Relaxed structures from a DFT study of these cases:
- a 2-atom Pt cluster on Rh(111)
- a single Pt adatom on Rh(111)
- a 3-atom Pt cluster on Rh(111)
- a 4-atom Pt cluster on Rh(111)
- a 5-atom Pt cluster on Rh(111)
- a 6-atom Pt cluster on Rh(111)

They can include metastable forms and reference structures, such as a clean host or a free molecule. Learned potentials proposed many of the starting structures, and made any amorphous part.

A slab (Pt6Rh64, net moment 2.2 μB), relaxed in r2SCAN+rVV10 with the first 32 atoms held:
70
Lattice="10.7147 0 0 5.3573 9.2792 0 0 0 25.1" pbc="T T F"
Rh 1.339 0.774 2
Rh 4.019 0.774 2
Rh 6.696 0.774 2
Rh 9.376 0.774 2
Rh 2.679 3.093 2
Rh 5.357 3.093 2
Rh 8.036 3.093 2
Rh 10.715 3.093 2
Rh 4.019 5.412 2
Rh 6.696 5.412 2
Rh 9.376 5.412 2
Rh 12.054 5.412 2
Rh 5.357 7.732 2
Rh 8.036 7.732 2
Rh 10.715 7.732 2
Rh 13.393 7.732 2
Rh 2.679 1.546 4.187
Rh 5.357 1.546 4.187
Rh 8.036 1.546 4.187
Rh 10.715 1.546 4.187
Rh 4.019 3.866 4.187
Rh 6.696 3.866 4.187
Rh 9.376 3.866 4.187
Rh 12.054 3.866 4.187
Rh 5.357 6.186 4.187
Rh 8.036 6.186 4.187
Rh 10.715 6.186 4.187
Rh 13.393 6.186 4.187
Rh 6.696 8.506 4.187
Rh 9.376 8.506 4.187
Rh 12.054 8.506 4.187
Rh 14.733 8.506 4.187
Rh 2.684 0.006 6.339
Rh 1.346 2.31 6.344
Rh 2.69 4.638 6.343
Rh 5.354 4.632 6.339
Rh 8.052 4.636 6.343
Rh 10.733 4.628 6.332
Rh 9.386 6.947 6.343
Rh 6.692 6.962 6.334
Rh 5.357 0.002 6.364
Rh 8.034 0.001 6.359
Rh 10.713 0.005 6.356
Rh 4.022 2.317 6.37
Rh 6.695 2.318 6.364
Rh 9.379 2.323 6.364
Rh 12.053 6.954 6.364
Rh 14.727 6.958 6.356
Rh 6.668 5.431 8.413
Rh 8.006 7.747 8.413
Rh 1.337 0.788 8.527
Rh 6.688 0.778 8.531
Rh 9.369 0.775 8.53
Rh 8.017 3.049 8.533
Rh 2.676 3.095 8.505
Rh 4.004 5.407 8.526
Rh 9.386 5.407 8.451
Rh 13.389 7.737 8.531
Rh 5.277 7.779 8.532
Rh 10.743 7.77 8.532
Rh 4.012 0.777 8.603
Rh 5.351 3.096 8.603
Rh 10.742 3.058 8.551
Rh 12.098 5.406 8.55
Pt 6.678 6.971 10.504
Pt 9.427 3.878 10.581
Pt 6.803 4.215 10.618
Pt 10.731 6.135 10.58
Pt 9.127 8.239 10.618
Pt 8.509 5.913 11.926

A slab (Pt6Rh64), relaxed in RPBE with the first 32 atoms held:
70
Lattice="10.9002 0 0 5.4501 9.4399 0 0 0 25.5347" pbc="T T F"
Rh 1.362 0.787 2.035
Rh 4.088 0.787 2.035
Rh 6.812 0.787 2.035
Rh 9.538 0.787 2.035
Rh 2.725 3.147 2.035
Rh 5.45 3.147 2.035
Rh 8.175 3.147 2.035
Rh 10.9 3.147 2.035
Rh 4.088 5.506 2.035
Rh 6.812 5.506 2.035
Rh 9.538 5.506 2.035
Rh 12.262 5.506 2.035
Rh 5.45 7.866 2.035
Rh 8.175 7.866 2.035
Rh 10.9 7.866 2.035
Rh 13.625 7.866 2.035
Rh 2.725 1.573 4.259
Rh 5.45 1.573 4.259
Rh 8.175 1.573 4.259
Rh 10.9 1.573 4.259
Rh 4.088 3.933 4.259
Rh 6.812 3.933 4.259
Rh 9.538 3.933 4.259
Rh 12.262 3.933 4.259
Rh 5.45 6.293 4.259
Rh 8.175 6.293 4.259
Rh 10.9 6.293 4.259
Rh 13.625 6.293 4.259
Rh 6.812 8.653 4.259
Rh 9.538 8.653 4.259
Rh 12.262 8.653 4.259
Rh 14.988 8.653 4.259
Rh 2.73 0.004 6.443
Rh 1.366 2.352 6.444
Rh 2.733 4.721 6.444
Rh 5.449 4.713 6.443
Rh 10.915 4.711 6.439
Rh 6.809 7.082 6.44
Rh 5.45 0 6.468
Rh 8.173 0.001 6.454
Rh 10.899 0.004 6.457
Rh 4.091 2.358 6.474
Rh 6.812 2.36 6.468
Rh 9.541 2.364 6.469
Rh 8.191 4.718 6.451
Rh 9.547 7.067 6.451
Rh 12.26 7.074 6.469
Rh 14.984 7.079 6.456
Rh 2.72 3.15 8.636
Rh 6.779 5.525 8.558
Rh 9.55 5.5 8.597
Rh 8.143 7.886 8.558
Rh 1.359 0.807 8.652
Rh 4.083 0.788 8.738
Rh 6.808 0.789 8.658
Rh 9.533 0.783 8.659
Rh 5.447 3.149 8.739
Rh 8.159 3.102 8.683
Rh 10.924 3.111 8.695
Rh 4.068 5.5 8.651
Rh 12.305 5.503 8.694
Rh 5.375 7.91 8.678
Rh 10.931 7.902 8.682
Rh 13.625 7.873 8.659
Pt 6.809 7.082 10.687
Pt 9.591 3.947 10.768
Pt 6.93 4.288 10.802
Pt 10.915 6.239 10.767
Pt 9.29 8.375 10.803
Pt 8.665 6.012 12.158
